Calculated properties

Calculations on a sheet of InGa$_5$Te$_6$ with r2SCAN meta-GGA yield a unit-cell parameter a of 4.132 Å, a cell parameter along the b axis of 23.83 Å, a ⟨d$_{NN}$⟩ of 2.583 Å, a thickness t measured between outermost atomic centres of 5.550 Å, a d$_{min}$(In–first shell) of 2.592 Å and a longest In bond length in the first coordination shell of 2.831 Å.
Calculations on Fe3CdSn in R3m (-1.5% biaxial strain in the (0001) plane) with DFT (PBE) yield an out-of-plane strain ε$_⊥$ for the (0001) orientation of 0.813 %.